First-principles data

HSE06+D3(BJ) predicts that HfSn2Se5S (space group Cm) (lattice fixed to that of Sn2PtSe5S) has a computed min. direct gap of 1.327 eV.